First-principles data

According to hybrid DFT (HSE06), a Sb atom (bonded to 4 Ga at 2.63 to 2.67 Å; 8.1 Å into the GaSb from the interface) in a stack of Al<sub>2</sub>O<sub>3</sub> on GaSb(001) with Ga termination (remark: one small model of the interface) has a ground-state intrinsic atomic orbital charge q<sub>IAO</sub> of Sb of 0.20 e.